Computed values

According to r2SCAN, Hf3ZrN2 (C2/m) has a shear modulus of 99 GPa and a Young's modulus of 252 GPa.
According to r2SCAN+U, DyCrO3 (Pnma, No. 62) has a shear modulus of 107 GPa and a Young's modulus of 274 GPa.
According to phonons at Γ and the response to a field (r2SCAN), ordered BeSn0.5Si0.5As2 (I-4, No. 82) has a static permittivity, as AMSET was given it of 12.1 and a polar phonon's effective energy of 35 meV.
According to r2SCAN+rVV10, ZnAlAsSe (Cc) has a bulk modulus of 69 GPa.